Calculated properties

We ran r2SCAN+D4 on LaTa2SbO9 (Cmcm) and found that its formation energy is -2.90 eV/atom.